Simulation summary

Crystal & Space group & Case & Functional & Remark & Result \\
\hline
ZrSn3Se8 & P2/m & As substituting for Se (site 1 of 3), 1 in 16 & HSE06+D3(BJ) & - & calculated energy gap between occupied and unoccupied states 0.000 eV \\
Y$_8$CGe$_3$Te$_4$ & #166 & Sb substituting for Ge, 1 out of 6 & SCAN+rVV10 & - & calculated energy gap between occupied and unoccupied states 0.000 eV \\
ordered Ga$_{0.625}$Al$_{0.375}$Te$_{0.375}$Se$_{0.625}$ & #156 & Fe substituting for Ga (site 4 of 5), 1 out of 15 & HSE06+D3(BJ) & - & calculated energy gap between occupied and unoccupied states 0.370 eV; net spin magnetic moment per cell 5 μB; maximum spin magnetic moment on a single atom 3.775 μB \\
Ba$_2$Cd$_2$Sb$_3$ & #12 & Ag substituting for Cd (site 1 of 2), Ag doping level: 25% & vdW-DF2 & - & calculated energy gap between occupied and unoccupied states 0.000 eV \\
Hf3TiTe8 & - & Bi substituting for Te (next to 3 Hf) in a sheet, 1 in 24 & r2SCAN & - & calculated energy gap between occupied and unoccupied states 0.000 eV \\
BaCo3NiO8 & R-3m & Ir substituting for Ni, 1 in 4 & r2SCAN & doubtful: the run may have ended in a false, metastable or unconverged electronic or spin state & calculated energy gap between occupied and unoccupied states 0.000 eV \\
chalcopyrite CdSnAs$_2$ & #122 & In substituting for Cd, 1 out of 8 & LDA & - & calculated energy gap between occupied and unoccupied states 0.000 eV \\
In5Ga2As3Sb4 & Cm & Zn substituting for Ga (next to 1 As and 3 Sb), 1 in 6 & LDA & - & calculated energy gap between occupied and unoccupied states 0.000 eV \\
Na2NiPbO4 & P2/m & F substituting for O (next to 3 Na, 2 Ni and 1 Pb), 12.5% F & HSE06 & - & calculated energy gap between occupied and unoccupied states 0.000 eV; net spin magnetic moment per cell 4.924 μB; maximum spin magnetic moment on a single atom 1.715 μB \\
Pb$_7$S$_2$Se$_2$Te$_3$ & #12 & neutral Te vacancy (site 2 of 2), cell size N$_{atoms}$ = 42 & HISS & - & calculated energy gap between occupied and unoccupied states 0.544 eV \\
ordered Ga$_{0.5}$Al$_{0.5}$As$_{0.5}$Sb$_{0.5}$ & #115 & neutral As-on-Ga antisite defect, cell size N$_{atoms}$ = 32 & DD-r2SCANH & - & calculated energy gap between occupied and unoccupied states 0.187 eV \\
Cu$_2$ZnSnS$_4$ & #121 & Hg substituting for Cu, 1 out of 8 & SCAN & - & calculated energy gap between occupied and unoccupied states 0.000 eV \\
ordered Ge$_{0.3125}$Si$_{0.6875}$ & #8 & neutral Si vacancy (site 8 of 11), cell size N$_{atoms}$ = 32 & LDA & - & calculated energy gap between occupied and unoccupied states 0.000 eV \\
In2GaN3 & P-4m2 & neutral In vacancy (site 2 of 3), 48-atom cell & PBEsol & - & calculated energy gap between occupied and unoccupied states 0.000 eV \\
SrAg2GeS3Se & P1 & As substituting for S (site 3 of 3), 1 in 12 & PBEsol & - & calculated energy gap between occupied and unoccupied states 0.000 eV \\
Rb$_4$IrO$_4$ & #12 & neutral Ir vacancy, cell size N$_{atoms}$ = 36 & HSE06 & - & calculated energy gap between occupied and unoccupied states 0.377 eV; net spin magnetic moment per cell 13 μB; maximum spin magnetic moment on a single atom 1.419 μB \\
Ga$_7$NP$_2$As$_4$ & #1 & Si substituting for As (site 4 of 4), 1 out of 8 & LDA & - & calculated energy gap between occupied and unoccupied states 0.000 eV \\
Ag4Cd2Sn2Te7Se & Cm & far pair & GAM & - & calculated energy gap between occupied and unoccupied states 0.015 eV \\
ordered In$_{0.5}$Al$_{0.5}$As$_{0.5}$Sb$_{0.5}$ & #156 & Pb substituting for In (next to 1 As and 3 Sb), 1 out of 8 & BEEF-vdW & - & calculated energy gap between occupied and unoccupied states 0.000 eV \\
ordered ZrSnS$_{1.5}$Se$_{2.5}$ & #156 & neutral Sn-on-S antisite defect (site 3 of 3), cell size N$_{atoms}$ = 36 & DD-RSH-CAM & doubtful: the moment doesn't fit the electron count, so bands are partly filled on this k-mesh & calculated energy gap between occupied and unoccupied states 0.000 eV; net spin magnetic moment per cell 2.5 μB; maximum spin magnetic moment on a single atom 0.479 μB \\
SnS2 & I41/amd & As substituting for Sn, 1 in 8 & LDA & - & calculated energy gap between occupied and unoccupied states 0.000 eV \\
MgBi2O6 & P42/mnm & - & HISS+SOC & - & calculated energy gap between occupied and unoccupied states 2.384 eV \\
SrTlSCl & R3m & N substituting for S, 1 in 7 & HISS & - & calculated energy gap between occupied and unoccupied states 2.218 eV; net spin magnetic moment per cell 1 μB \\
Pb$_2$CdSnS$_4$ & #25 & neutral Sn-on-Pb antisite defect (site 2 of 2), cell size N$_{atoms}$ = 32 & HISS+SOC & - & calculated energy gap between occupied and unoccupied states 0.193 eV \\